Task: estimate the transition-state theory on optB88-vdW//r²SCAN+rVV10 result for Mo(CO)6 adsorbed on a full inhibitor layer of hexafluoroacetylacetone (enol) (bound by Hhfac → C5HO2F6* + ½ H2; 2.6 per nm²), less one molecule per cell, on clean Mo(110) (1.54 nm² supercell, gas pressure 10 Pa) (remark: not checked against measurements; with estimated vibrations).
Answer: log10(θ) at adsorption-desorption equilibrium for the intact molecule, 250 °C, reactions ignored -4.8

Task: estimate the scalar-relativistic r²SCAN result for an isolated neutral Sc–Ba atom pair (lowest state found, E(AB) − E(A) − E(B)) (remark: not checked against measurements).
Answer: interatomic potential energy U(r) at r = 2 Å 3.333 eV, interatomic potential energy U(r) at r = 2.2 Å 1.097 eV, interatomic potential energy U(r) at r = 2.4 Å -0.059 eV and interatomic potential energy U(r) at r = 2.6 Å -0.618 eV

Task: estimate the LAK + Boltzmann transport result for fluorite AuAl2(110) roughened by a half-monolayer strip of its own atoms between two straight steps (about 12.0 Å between adjacent steps, 102 Å² simulation cell area) (remark: the same calculation in r2SCAN missed its lab check on pure metals; the bare face reconstructs in this cell).
Answer: complement of the specularity parameter, 1 - p (0 for specular scattering) 0.479, surface-scattering contribution to the resistivity–thickness product per surface, thick-film limit, averaged over current directions 8.52 μΩ cm nm, single-surface contribution to Δρ·d in a thick film with [1-10] current parallel to the steps 6.47 μΩ cm nm and surface-scattering resistivity × thickness per surface of a thick film, for transport across the steps along [001] 10.62 μΩ cm nm

Task: estimate the r²SCAN+rVV10 result for the band of the N-H stretch of NH bonded to three Ga (one mode per cell) at the reacting site after the step H2O(g) → OH* + H* (at two bonded surface atoms (bare Ga and bare N)) on clean GaN(10-10) (1.3 nm² cell) (remark: the product may have lower forms).
Answer: harmonic frequency 3418 cm^-1, Morse-corrected vibrational frequency 3259 cm^-1 and harmonic frequency with H replaced by D 2497 cm^-1

Q: What does PBE0-D3(BJ)/SMD//B3LYP-D4 give for the attack of HF2⁻, accompanied by NH4⁺, that cleaves the Ge–O bond of Ge(OH)3-OGe(OH)3 (a molecular model of GeO2) in water (with 3 extra water molecules treated explicitly, 1 mol L⁻¹ preassembled etchant, via an associative pathway) (remark: this method missed its lab check; the change with temperature is unreliable)?
A: The log10 of the Eyring rate constant per bond (s⁻¹) at 80 °C and 1 M preassociated etchant is 7.7.

Q: What does r²SCAN+rVV10 give for polar orthorhombic ZrO2 (space group 29) with cation-site Ca at 3.12% and compensating O vacancies on 1.56% of the O sublattice ((001) film with ε_xx = ε_yy = +2% in the film plane, one Zr31CaO63 SQS supercell, homogeneous reversal, former spacer layers carrying the polarization afterwards and former polar layers acting as spacers) (remark: this method missed its lab check; the path passes a structure below both polar states; real films switch at far lower fields)?
A: The theoretical intrinsic coercivity from the steepest slope of the polarization-reversal path, forward is 23.4 MV/cm and the ideal coercive field from the steepest point of the switching energy profile, backward is 14.4 MV/cm.

Task: estimate the r²SCAN+rVV10 result for the reaction O-[C3H9Si]* + TaCl5 → O-TaCl4* + [C3H9Si]Cl at a full inhibitor layer of (dimethylamino)trimethylsilane (bound by SiMe3(NMe2) + H* → SiC3H9* + C2H7N; 2.8 per nm²) on a-SiO2 (4.1 OH/nm²) (simulation cell cross-section 1.45 nm²) (remark: not checked against measurements; an unconfirmed saddle; one patch of a glass that a learned potential made; the slab has a lower form).
Answer: apparent barrier (transition state vs. separated reactants) 1.06 eV and E_a from the adsorbed state 1.59 eV

Q: What does HSE06 give for interstitial H atom in the vicinity of the a-Hf0.5Zr0.5O2/a-SiO2 interface (1.3 Å from interface 1 in a-SiO2, bonded to 1 O for q = +1 and to 1 Si for q = -1) (remark: one site in one model; the H stays a proton, with its electrons on the stack's own atoms; this method missed its lab check)?
A: The 29Si isotropic hyperfine interaction at the main spin-bearing atom, charge state 0 is -1079.1 MHz.

Task: estimate the rev-vdW-DF2 result for the band of the Si-O stretch of O bonded to Si and two Zr (mixed with the skeletal bend at Si bonded to three C and O; one mode per cell) at the reacting site after the step O-H* + SiMe3(NMe2) → O-SiMe3* + HNMe2 on hydroxylated monoclinic ZrO2(-111), with 4.5 bridging OH per nm² (1.3 nm² cell) (remark: the product may have lower forms).
Answer: mean length of the bonds involved in the stretch 1.673 Å

Task: estimate the optB88-vdW//rev-vdW-DF2 result for SiHI3 adsorbed on Si-terminated tetragonal MoSi2(112) (remark: the same calculation in rev-vdW-DF2 missed its lab check on binding energies; a pose with a barely broken bond is lower; some starts fell apart, so it may be short-lived).
Answer: harmonic-oscillator adsorption free energy at 10 Pa, 200 °C 0.47 eV, harmonic-oscillator adsorption free energy at 10 Pa, 300 °C 0.73 eV and harmonic-oscillator adsorption free energy at 10 Pa, 400 °C 1.00 eV

Q: What does r²SCAN give for a native O interstitial next to a Si-for-Hf substitution in ordered Hf0.5Zr0.5O2 (#7) (0 charge state, polar o-phase, Hf and Zr ordered on alternate (001) planes) (remark: such values missed their lab check)?
A: The O 1s initial-state CLS (binding-energy scale, perfect-crystal reference) of one atom at a distance of 0.9 Å from the defect centre is 1.37 eV, the O 1s initial-state CLS (binding-energy scale, perfect-crystal reference) of one atom at a distance of 1.9 Å from the defect centre is 1.94 eV, the O 1s initial-state CLS (binding-energy scale, perfect-crystal reference) of one atom at a distance of 2.0 Å from the defect centre is -0.20 eV, the initial-state ΔE_B(O 1s), defective minus perfect crystal, for a single atom 2.1 Å from the defect centre (lower signed value of 2 site types there) is -0.02 eV, the initial-state O 1s core-level binding energy shift relative to the pristine crystal for an atom 2.1 Å from the defect center (higher value of 2 inequivalent site types at that distance) is 0.12 eV and the O 1s initial-state CLS (binding-energy scale, perfect-crystal reference) of one atom at a distance of 2.2 Å from the defect centre is 0.12 eV.

Task: estimate the transition-state theory on r²SCAN+rVV10 result for the reaction Ti(NMe2)4 → Ti(NMe2)3* + NMe2* (dissociative adsorption) on clean Cu(111) (periodic surface cell, 0.88 nm²) (remark: this method missed its lab check on barriers; crowded by its periodic images).
Answer: log10 of the rate coefficient in s⁻¹ for crossing the barrier out of the adsorbed state at 100 °C 3.8, log10 of the rate coefficient in s⁻¹ for crossing the barrier out of the adsorbed state at 200 °C 5.7, log10 of the rate coefficient in s⁻¹ for crossing the barrier out of the adsorbed state at 300 °C 6.9 and log10 of the rate coefficient in s⁻¹ for crossing the barrier out of the adsorbed state at 400 °C 7.7

Task: estimate the r²SCAN+rVV10 result for wurtzite ZnO with Li on 4.17% of the cation sites and In on 4.17% of the cation sites (stress-free, one quasi-random Zn44Li2In2O48 cell, lowest unconstrained path found for polarization reversal in 48 formula units) (remark: not checked against measurements).
Answer: ferroelectric switching barrier 61.5 meV per formula unit

Task: estimate the CCSD(T)//ωB97X-D3(BJ) result for the CF2Cl⁺ + CF2Cl + 2e⁻ channel in electron ionization of gaseous CF2ClCF2Cl (parent molecule: 1,2-dichlorotetrafluoroethane).
Answer: thermodynamic threshold (T = 0 K) 12.35 eV

Task: estimate the LAK result for orthorhombic NiMo2B2 (r²SCAN geometry, a < b < c setting).
Answer: G/A (ballistic) across (111) 0.445 ×10¹⁵ S/m²

Task: estimate the r²SCAN on HSE06 geometries result for a Sb-for-Si substitution in β-Si3N4 (#176) (net charge 0, electron spin 1/2, roughly Cs local symmetry) (remark: this charge is never the stable one).
Answer: sum of N atomic spin populations 0.61 electrons, sum of Sb atomic spin populations 0.32 electrons and sum of Si atomic spin populations 0.06 electrons

Q: What does rev-vdW-DF2 give for Co in place of one Ir atom 1.8 Å below the Ir(100) surface (remark: the real surface reconstructs, unlike this one; its moment differs between functionals, so its structure may too)?
A: The change in the slab's magnetic moment is 1.3 μB.

Task: estimate the r²SCAN result for substitutional Al at the Hf site in an amorphous HfO2 stack between TaN(001) electrodes (in a-HfO2, 8.9 Å from the outermost atomic plane of the electrode at interface 2, coordinated by 6 O, 8.0×10¹³ cm⁻²) (remark: one site in one model; the defect moves or rebonds away from this site).
Answer: ΔN_Bader of the electrode due to the defect (positive for electrons gained) -0.06, Q_Bader(Al) 2.58 e and d_min of the Al atom (bond to O) 1.82 Å

Task: estimate the HSE06-D3(BJ)//r²SCAN+rVV10 result for the reaction LaI2* + F* → La vacancy + LaFI2(g) at a top La atom (originally bonded to 9 F) on LaF3(0001) (1.33 nm^2 surface supercell) (remark: not checked against measurements).
Answer: desorption energy of the volatile etch product 6.59 eV

Task: estimate the HSE06 on r²SCAN+rVV10 geometries result for wurtzite Ga0.75Sc0.25N alloyed with In at 8.33% of the cation sites (stress-free, single Ga32Sc12In4N48 special quasirandom structure, lowest-barrier path found without constraints for polarization reversal in 48 formula units) (remark: not checked against measurements).
Answer: ferroelectric switching barrier 82.9 meV per formula unit

Task: estimate the r²SCAN+rVV10 result for polar orthorhombic (Pca21) ZrO2 with Al on 6.25% of the cation sites and compensating vacancies on 1.56% of the O sites ((001) film at +2% biaxial strain, one quasi-random Zr30Al2O63 cell) (remark: the polar phase is strongly distorted).
Answer: mean Born effective charge on Al atoms 3.35 e, mean Born effective charge on Zr atoms 5.32 e and mean Born effective charge on O atoms -2.64 e

Task: estimate the r²SCAN+rVV10//rev-vdW-DF2 result for the surface reaction Ru(OH)* + H* = Ru* + H2O* on the (10-15) facet of Ru (remark: this method puts whole depositions too far uphill).
Answer: surface reaction energy ΔE, each adsorbate in its own cell 0.86 eV

Task: estimate the r²SCAN on r²SCAN+rVV10 geometries result for a C atom (in C2H5; bonded to 2 H and C, and to Si of the surface) of reacted AlEt3 (split into C4H10AlCl (with Cl from the slab, with no bond to the surface) and C2H5 (on Si)) on Si(100)-(2×1), with one Cl on each dimer atom (coverage 0.85 per nm²) (remark: other products may be lower).
Answer: C Bader charge (ground state) -0.66 e, net Bader charge of the core-ionized carbon atom, core-hole charge included -1.44 e and ΔN_Bader of the adsorbate (core-hole state minus ground state, overestimates charge transfer) 0.32

Q: What does scalar-relativistic MP2 give for an isolated neutral Ni–Rb atom pair (energy: CM frame, scattering: classical, potential: repulsive part, state: lowest found) (remark: not checked against measurements; less sure, as one determinant describes the pair poorly; far from CCSD(T), as second order isn't enough)?
A: The momentum-transfer cross section at 100 eV is 3.66 Å², the momentum-transfer cross section at 300 eV is 2.35 Å², the momentum-transfer cross section at 1000 eV is 1.34 Å² and the momentum-transfer cross section at 3000 eV is 0.692 Å².